ωB97M-V//ωB97X-D3(BJ) predicts that the gas-phase dissociative electron attachment e⁻ + MoCpH(CO)2 → MoCp(CO)2 + H⁻ (remark: not checked against measurements; a ground state's spin is unsure) has a thermochemical threshold energy at 0 K of 1.96 eV. HSE06 ΔSCF on r2SCAN+rVV10 geometries gives a surface Al atom (bonded to F and 3 O; 1.6 Å below the adsorbate-free surface's top heavy atom) beside intact adsorbed AlMe2Cl on amorphous Al2O3 with 7.2 F per nm² (coverage 0.90 per nm²) (remark: its lab check passed, but had no case like this; one small patch, and a learned potential made the glass; the surface is metastable, as it has a lower form; a bond of the surface opens) a core-level Al 2p3/2 binding-energy shift (relative to the substrate's own line) of -0.12 eV. r2SCAN+rVV10 with HSE06 band edges predicts that Ga on Ge's site in α-GeSe (Pnma) (remark: a charge may not be stable; this method missed its lab check on levels) has a zero phonon line (electron capture at charge 0) of 0.91 eV, a relaxation energy (electron capture at charge 0) of 0.34 eV, a mean phonon energy (electron capture at charge 0) of 21 meV, a lower bound on the Huang Rhys factor (electron capture at charge 0) of 16.1, a classical barrier to nonradiative capture (electron capture at charge 0) of 0.24 eV and an emission width at 300 K (electron capture at charge 0) of 0.32 eV. transition-state theory on ωB97M-V//r2SCAN+rVV10 predicts that the reaction O-H* + Ru(PhEt)(Et-chd) → O-Ru(PhEt)(Et-chd·H)* (Ru(PhEt)(Et-chd) = (1-ethyl-1,4-cyclohexadiene)(ethylbenzene)ruthenium) at a full inhibitor layer of acetic acid (bound by AcOH + OH* → C2H3O2* + H2O; 0.7 per nm²) on SiOCH, modeled as methylated amorphous SiO2 with 2.8 Si-CH3 and 1.4 OH per nm² (1.45 nm² cell, gas at 10 Pa) (remark: not checked against measurements; crowded by its periodic images; one patch of a glass that a learned potential made; the product can fall back, so it assumes a further step that takes 1 s; the slab may have a lower form; with estimated vibrations) has a log10 of the net rate per site in s⁻¹, ignoring competing reactions (150 °C) of -18.5, a log10 of the net rate per site in s⁻¹, ignoring competing reactions (250 °C) of -18.0 and a log10 of the net rate per site in s⁻¹, ignoring competing reactions (350 °C) of -17.7. rev-vdW-DF2 gives the reaction Al(N(CH3)2)(hfac)* → Al(hfac)* + N(CH3)2* on Al-terminated θ-CuAl2(001) (hfac: hexafluoroacetylacetonate) (remark: this method puts whole depositions too far uphill) a reaction energy (each species adsorbed separately) of 0.92 eV. rev-vdW-DF2 gives solid Hf(C6H10NO2)2(OtBu)2 (C6H10NO2 has SMILES CC([O-])=CC(=O)N(C)C) (molecular crystal, space group C2/c, 2 formula units per primitive cell, hypothetical packing copied from the Ti analogue) a density of 1.550 g/cm³ and a lattice constant along the unique axis of 15.448 Å. HSE06 ΔSCF on r2SCAN geometries gives an O atom (neighbours Zn at 1.95 Å (which has 4 O), Zn at 1.98 Å (4 O), Zn at 1.99 Å (3 O), Zn at 2.00 Å (4 O); 2.34 Å from the defect) at an O vacancy (charge 0; the missing O was bonded to 1 In and 3 Zn; nearest metals In at 1.5 Å, Zn at 1.8 Å, Zn at 1.9 Å, Zn at 2.6 Å and Zn at 3.0 Å) in amorphous In-Ga-Zn oxide (In:Ga:Zn = 5:1:6) (remark: not checked against measurements; a learned potential made the glass) a core-level O 1s binding-energy shift (relative to its element's mean in the defect-free film) of 0.36 eV. HSE06 on r2SCAN geometries predicts that an added Cu atom in a-Ta2O5 (charge +1, Fermi level at mid-gap, mean over cells' lowest sites) (remark: not checked against measurements; a learned potential made the glass) has a solution energy (against a free Cu atom) of -3.26 eV. ωB97M-V//ωB97X-D3(BJ) gives the loss of I⁻ from CClBr2I on gas-phase electron attachment to leave neutral CClBr2 (remark: not checked against measurements) a thermochemical threshold energy at 0 K of -1.34 eV. r2SCAN+rVV10//rev-vdW-DF2 predicts that the reaction CNH* → CN* + H* on Al/Rh-terminated RhAl(110) (remark: the same calculation in rev-vdW-DF2 missed its lab check) has an activation barrier from the adsorbed reactant of 0.97 eV. DFT-HSE06 predicts that interstitial H near the interface of Si3N4 with Al0.25Ga0.75N of either polarity (3.6 Å into the Al0.25Ga0.75N from interface 1, the metal face, (0001), of Al0.25Ga0.75N against Si3N4, bonded to 1 N at charge +1, bonded to 1 Al + 2 Ga at charge -1, Fermi level at the VBM of Al0.25Ga0.75N, against H2 molecules) (remark: one site in one model; the H stays a proton, with its electrons on the stack's own atoms; not checked against measurements) has a formation energy (charge 0) of 2.47 eV. DFT-HSE06 predicts that KRh2P2 (I4/mmm) (r2SCAN structure) has a ballistic conductance per area (across the (001) plane) of 0.0730 ×10¹⁵ S/m², a ballistic conductance per area (across the (100) plane) of 0.379 ×10¹⁵ S/m², a ballistic conductance per area (across the (110) plane) of 0.363 ×10¹⁵ S/m², a ballistic conductance per area (across the (101) plane) of 0.363 ×10¹⁵ S/m² and a ballistic conductance per area (across the (111) plane) of 0.356 ×10¹⁵ S/m².